First-principles data

When amorphous Si3N4 with one added Au atom (charge: +1, configurational average over supercells) is calculated with r2SCAN (remark: a learned potential made the glass), the QTAIM charge of Au at the transition state of migration is 0.12 e, the total spin moment at the transition state (TS) of the hop is 0.0 μB, the nearest-neighbor distance of Au at the transition state of migration is 2.16 Å and the strain energy of the amorphous host at the migration saddle point is 1.71 eV.

When Nb-site Au in Nb2N (niobium nitride) [P-31m] is calculated with r2SCAN, the q_Bader(Au) is -0.77 e, the local magnetic moment on Au is 0 μB, the Ω_rel is 3.3 Å³, the d_min(Au-N) is 2.41 Å and the d_min(Au-Nb) is 2.75 Å.

We ran r2SCAN on amorphous Hf41Si11N48 with one added Au atom (atom relaxed after insertion at the largest voids, unweighted mean over sites) (remark: a learned potential made the glass) and found that its Bader charge of Au at its equilibrium site is -1.35 e, its V_Bader(Au) at the energy minimum is 27.2 Å³, its Au magnetic moment at the energy minimum is 0 μB and its first-neighbour distance of the Au atom at its local energy minimum is 2.54 Å.